{"formula": "clean Cu(111)", "case": "reaction [C6H5S]* + HfCl4 → Cl* + [C6H5S]HfCl3 at a full inhibitor layer of benzenethiol (bound by PhSH → C6H5S* + ½ H2; 5.4 per nm²), less one molecule per cell,, in-plane cell area 1.48 nm²", "xc": "optB88-vdW//r2SCAN+rVV10", "remark": "not checked against measurements", "energy of the separated products relative to the separated reactants [eV]": 1.06}
{"formula": "reaction MoO(acac)2(OH)* + H* → MoO(acac)2* + H2O* on Mo(321)", "case": "acac: acetylacetonate", "xc": "RPBE//rev-vdW-DF2", "remark": "this method puts whole depositions too far uphill", "ΔE_rxn (species adsorbed separately) [eV]": 1.04}